Simulation summary

Task: estimate the GFN1-xTB (tight binding) result for WMoS4 (space group Pm) (+0.75% biaxial strain in the (001) plane).
Answer: atomic volume 17.4 Å³/atom